Calculated properties

Ba₂LaRuO₆ (R3̄), neutral Coᵢ, 30-atom supercell by BEEF-vdW (remark: not the ground state) -> net spin moment of the cell 8 μB, largest spin moment on one atom 1.783 μB
Pd₄BiAs₃ (Imm2) by PET-MAD-S 1.6 (machine-learned potential) -> lowest optical phonon at the zone centre (negative if imaginary) 57.94 cm⁻¹
La2Rh3AuGa4 (P-4m2), neutral Rh vacancy (4-fold site), 30-atom cell, from the pure elements by WC (remark: doubtful: it includes the strain energy of another functional's geometry) -> formation energy 1.16 eV
YScN2 (C2), P substituting for N (site 1 of 3), 1 in 24 by HSEsol -> calculated widest gap near the Fermi level 0.745 eV, calculated gap between filled and empty levels 0.745 eV
Ca₂LaZn₂Ga₂ (R3̄m), (112̄0) surface plane, 6.6 Å slab by GGA-PBEsol -> work function 3.56 eV
PbGe₂Br₆ (R3̄m), neutral Geᵢ, 36-atom supercell by HSE06 hybrid DFT -> calculated widest gap near the Fermi level 1.289 eV, calculated gap between filled and empty levels 1.145 eV
CsRb4I5 (Immm) by GGA-PBEsol -> bulk modulus 11 GPa
MgAgP (F-43m), (110) surface, 4.3 Å film by HSE12s -> calculated smallest direct gap 1.124 eV
Y₂CI₂ (R3̄m), two-dimensional (2D) nanosheet, 1 ML by vdW-DF2 -> ionization energy 5.38 eV
RuRh₂ (I4/mmm), (001) surface plane, 22.7 Å slab by GGA-PBEsol -> work function 4.96 eV
ordered W₀.₅Mo₀.₅Si₀.₅Ge₁.₅ (Amm2), As_Ge (next to 2 Ge, 3 Mo, 3 Si and 2 W), substitution level 1/18 by GGA-PBEsol -> density of states within about 0.4 eV of the Fermi level 0.236 states/eV per atom
L12 FePt₃ (Pm3̄m), Mg_Fe, substitution level 1/8 by GGA-PBEsol (remark: not the ground state) -> substitution energy -1.85 eV
epsilon-indium(II) selenide, Pb_Se (site 1 of 2), 6.25% Pb doping by HSE06 hybrid DFT -> calculated gap between filled and empty levels 0.000 eV
CaZnHf₂N₄ (Cmcm), Li_Zn, substitution level 1/4 by GGA-PBEsol -> substitution energy -0.26 eV
ordered HfS₀.₂Se₁.₆Te₀.₂ (Cm), two-dimensional (2D) nanosheet, 2-layer by vdW-DF2 -> calculated smallest direct gap 1.080 eV
ZrWMo₂S₈ (P3m1) by r2SCAN meta-GGA -> density of states within about 0.4 eV of the Fermi level 0.135 states/eV per atom
Ti₂AgAu₃ (Imma) by OFR2 (remark: doubtful: it includes the strain energy of another functional's geometry) -> formation energy -0.30 eV/atom
Ta₄Al₅ (I4/mmm), Zn_Al (next to 8 Al and 4 Ta), substitution level 1/15 by r2SCAN meta-GGA -> substitution energy 0.11 eV
BaAgSbSe3 (P21/m) by MACE-MPA-0 (machine-learned potential) -> volume 29.4 Å³/atom
1T-tantalum(IV) telluride (P3̄m1) by r²SCAN+rVV10 -> density of states within about 0.2 eV of the Fermi level 0.574 states/eV per atom, mean Fermi velocity 5.206 10⁵ m/s
Sr₃MgN (Pm3̄m), O_N, substitution level 1/8 by MS-B86bl (remark: doubtful: it includes the strain energy of another functional's geometry) -> substitution energy -4.08 eV
PbTe, (11-20) film, about 11 Å thick, with Ge for the outermost Pb by HSE06 hybrid DFT -> calculated smallest direct gap 0.368 eV
Y₂VIr₃ (R3̄m), Ta_V, substitution level 1/4 by HSE06 hybrid DFT -> substitution energy -0.22 eV
Ca₂MgMoO₆ (Fm3̄m) by TASK -> calculated band gap 2.80 eV
HfPt4S4Se6 (Cm), sheet, 1 layer by optB88-vdW (remark: doubtful: it includes the strain energy of another functional's geometry) -> formation energy -0.53 eV/atom
ordered In₀.₈Ga₀.₂P₀.₈As₀.₂ (Imm2), (100) surface plane, 6.2 Å slab by DFT-LDA -> electron affinity 4.86 eV
RuIrCo₄ (Amm2), (010) surface plane, 7.8 Å slab by GGA-PBEsol -> density of states within about 0.2 eV of the Fermi level 1.294 states/eV per atom, spin polarisation near the Fermi level -38.57 %, largest spin moment on one atom 1.876 μB
Sc₄PSe₂S (P2/m), I_S, substitution level 1/4 by GGA-PBEsol -> density of states within about 0.4 eV of the Fermi level 0.479 states/eV per atom
rock salt stannous selenide, P_Se, substitution level 1/16 by HSE06 hybrid DFT (remark: doubtful: it includes the strain energy of another functional's geometry) -> substitution energy 1.23 eV
dysprosium orthoaluminate (DyAlO₃) (Pnma) by r2SCAN meta-GGA -> net magnetic moment 1.00 μB/atom
NbV4Fe5 (P4/mmm), Ru substituting for Fe (14-fold site), 1 in 20 by TM (remark: doubtful) -> density of states within about 0.4 eV of the Fermi level 1.074 states/eV per atom, spin polarisation near the Fermi level 36.71 %, net spin moment of the cell 17.35 μB, largest spin moment on one atom 1.591 μB
CsCl-type iron monosilicide, (110) surface plane, 13.5 Å slab by r²SCAN+rVV10 (remark: doubtful: it includes the strain energy of another functional's geometry) -> surface energy 2.19 J/m2